r2SCAN+rVV10 gives Pb4HgTe5 (space group I4/m) a crystal density of 8.42 g cm⁻³, an energy relative to competing phases of 48 meV per atom, a cohesive energy of 2.94 eV atom⁻¹ and a N(E_F) of 0.09 per eV per atom. r2SCAN+rVV10 predicts that potassium lithium lanthanum antimonide (KLi2LaSb2) (space group P-3m1) has a crystal density of 4.20 g cm⁻³ and a cohesive energy of 3.31 eV atom⁻¹. DFT (r2SCAN) predicts that calcium lanthanum technetium silicide (CaLaTc4Si4) (space group P4/nmm) has a crystal density of 6.32 g cm⁻³, an energy relative to competing phases of 26 meV per atom, a cohesive energy of 5.53 eV atom⁻¹ and a N(E_F) of 0.68 per eV per atom. r2SCAN+rVV10 gives WB2O6 (space group Cm) a crystal density of 3.80 g cm⁻³ and a cohesive energy of 6.63 eV atom⁻¹. DFT (r2SCAN) predicts that CsNdO2 (space group P63/mmc) has a crystal density of 6.34 g cm⁻³ and an energy relative to competing phases of -66 meV per atom. As measured, CsNdO2 (β-RbScO2 type, P-6m2) has a density of 6.28 g/cm³ (powder). r2SCAN+rVV10 predicts that AgO3TeTl (space group Iba2) has a crystal density of 7.78 g cm⁻³, an energy relative to competing phases of 44 meV per atom and a cohesive energy of 3.61 eV atom⁻¹. DFT (r2SCAN) gives K2HgO2 (space group I4/mmm) a crystal density of 4.87 g cm⁻³. DFT-PBE gives C15 Fe2Y (space group Fd-3m) a crystal density of 6.94 g cm⁻³, an energy relative to competing phases of -8 meV per atom, a cohesive energy of 4.74 eV atom⁻¹ and a N(E_F) of 1.19 per eV per atom. DFT (r2SCAN) predicts that lithium copper arsenide (Li4CuAs2) (space group R3m) has a crystal density of 3.80 g cm⁻³, an energy relative to competing phases of 32 meV per atom, a cohesive energy of 2.90 eV atom⁻¹ and a N(E_F) of 0.29 per eV per atom. DFT (r2SCAN) gives CHf2NTi4 (space group Immm) a crystal density of 7.85 g cm⁻³, a cohesive energy of 6.29 eV atom⁻¹ and a N(E_F) of 0.606 per eV per atom. DFT (r2SCAN) predicts that vanadium molybdenum boride (VMoB2) (space group Amm2) has a crystal density of 7.25 g cm⁻³, an energy relative to competing phases of -10 meV per atom, a cohesive energy of 6.41 eV atom⁻¹ and a N(E_F) of 0.44 per eV per atom. DFT (r2SCAN) gives BiO9P3 (space group P21/c) a crystal density of 4.31 g cm⁻³, an energy relative to competing phases of -6 meV per atom and a cohesive energy of 5.09 eV atom⁻¹. r2SCAN+rVV10 predicts that Cs2K2ZnP2 (space group R-3m) has a crystal density of 2.97 g cm⁻³, an energy relative to competing phases of 26 meV per atom and a cohesive energy of 2.24 eV atom⁻¹. DFT (r2SCAN) predicts that lutetium indium fluoride (LuInF6) (space group R-3) has a crystal density of 4.74 g cm⁻³, an energy relative to competing phases of 44 meV per atom and a cohesive energy of 5.02 eV atom⁻¹. DFT (r2SCAN) predicts that plutonium cobalt boride (PuCo3B2) (space group P6/mmm) has a crystal density of 11.34 g cm⁻³, an energy relative to competing phases of -3 meV per atom, a cohesive energy of 5.30 eV atom⁻¹ and a N(E_F) of 0.60 per eV per atom. r2SCAN+rVV10 gives Ba2Sr intermetallic (space group Cmcm) a crystal density of 3.33 g cm⁻³ and a cohesive energy of 2.12 eV atom⁻¹. r2SCAN+rVV10 gives CsRbPdC2 (space group P3m1) a crystal density of 4.24 g cm⁻³, an energy relative to competing phases of 20 meV per atom and a cohesive energy of 4.32 eV atom⁻¹. r2SCAN+rVV10 gives niobium antimonide (NbSb) (space group Cmcm) a crystal density of 8.18 g cm⁻³, a cohesive energy of 4.91 eV atom⁻¹ and a N(E_F) of 0.408 per eV per atom. DFT (r2SCAN) predicts that BaAu4Cd2 intermetallic (space group I4/mmm) has a crystal density of 12.39 g cm⁻³, an energy relative to competing phases of -13 meV per atom, a cohesive energy of 3.05 eV atom⁻¹ and a N(E_F) of 0.25 per eV per atom. DFT (r2SCAN) predicts that KNaS2Te (space group Cmc21) has a crystal density of 3.14 g cm⁻³, an energy relative to competing phases of 61 meV per atom and a cohesive energy of 2.89 eV atom⁻¹. DFT (r2SCAN) predicts that F2NPTh2 (space group P4/nmm) has a crystal density of 8.65 g cm⁻³, an energy relative to competing phases of 49 meV per atom and a cohesive energy of 6.55 eV atom⁻¹. r2SCAN+rVV10 predicts that ordered Sn0.5Ge0.5Br2 (space group Pnna) has a crystal density of 4.21 g cm⁻³ and a cohesive energy of 2.88 eV atom⁻¹. optB86b-vdW gives barium rhodium phosphide (BaRh2P2) (space group I4/mmm) a crystal density of 6.89 g cm⁻³, an energy relative to competing phases of -93 meV per atom and a N(E_F) of 0.67 per eV per atom. DFT (r2SCAN) gives Li2AgIn intermetallic (space group F-43m) a crystal density of 5.62 g cm⁻³, an energy relative to competing phases of -6 meV per atom, a cohesive energy of 2.42 eV atom⁻¹ and a N(E_F) of 0.31 per eV per atom.